First-principles data

As<sub>4</sub>S<sub>5</sub>Se, 2D sheet
functional: PET-OMAD-S+D3(BJ) (machine-learned potential)
enthalpy of mixing from the two-dimensional end members As<sub>2</sub>Se<sub>3</sub> and As<sub>2</sub>S<sub>3</sub> of the same structure type: -2.150 meV per atom